First-principles data

Formula & Symmetry & System & Theory & Result \\
\hline
Ba$_{2}$IrO$_{4}$ & I4/mmm, No. 139 & -1% [110] uniaxial strain & hybrid DFT (HSE06) & lowest optical phonon at the zone centre (negative if imaginary) 92.75 cm⁻¹ \\
Ga2AlAsSb2 & I-4m2 & -3% uniaxial strain along [110], other dimensions held & DFT (r2SCAN) & theoretical band gap 0.00 eV \\